Computed values

lithium auride (space group Fm-3m), without spin polarization; HSE06 hybrid DFT; volume 18.0 Å³ per atom